| compound | case | theory | remark | result |
|---|---|---|---|---|
| Ru(Me-amd)2(CO)2 adsorbed on Ru(10-11) | Me-amd: N,N'-dimethylacetamidinate | rev-vdW-DF2 | some starts fell apart, so it may be short-lived | ΔZPE_ads -0.02 eV; net Bader charge of the adsorbate -1.13 e; work function shift on adsorption at 1 adsorbate per 1.59 nm² -1.05 eV; highest harmonic vibrational frequency of the adsorbate 3090 cm^-1 |
| Al(N(CH3)2)2(C5H5) adsorbed on the mixed Al–Sc termination of Al3Sc(111) | - | rev-vdW-DF2 | - | ΔZPE_ads 0.03 eV; work function shift on adsorption at 1 adsorbate per 2.03 nm² -0.59 eV; highest harmonic vibrational frequency of the adsorbate 3148 cm^-1 |